Computed values

Q: What does r2SCAN meta-GGA give for the (100) surface plane of GaInCu2Se2Te2 in C2, #5 (14.7 Å film)?
A: The VBM depth below vacuum is 4.88 eV.

Task: estimate the HSE06 hybrid DFT result for the (11-20) surface plane of Ca3SeC3 in P-6m2, #187 (6.1 Å film).
Answer: VBM depth below vacuum 3.50 eV

Task: estimate the HSE03 result for CrTi3HfN4 in Cm, #8.
Answer: computed E_gap 0.00 eV

Q: What does DFT-LDA give for W3VSe5Te3 in Pm?
A: The near-Fermi-level density of states (DOS, window half-width ≈ 0.4 eV) is 0.407 states/eV per atom.

Q: What does r2SCAN meta-GGA give for the neutral point defect W_Cr in CrW5N6 in P3m1, #156 (48-atom cell)?
A: The avg. 1NN radial relaxation around the defect (+ outward, − inward) is 0.058 angstrom and the maximum change in position of a host atom is 0.142 angstrom.

Task: estimate the DFT (PBEsol) result for Pb substituting for In in InGaZnO4 in R3m (1 in 4) (remark: doubtful: the k-mesh, or the interpolation on it, may be too coarse).
Answer: total magnetization of the cell 0.125 μB and maximum site-projected spin moment 0.024 μB

Task: estimate the DFT-LDA result for AlCa2F8 in C2/m, #12.
Answer: formation energy from the elements -3.60 eV atom⁻¹

Task: estimate the r2SCAN meta-GGA result for Au9MnMg2 in P4/mmm, #123 (remark: doubtful).
Answer: near-Fermi-level density of states (DOS, window half-width ≈ 0.4 eV) 0.289 states/eV per atom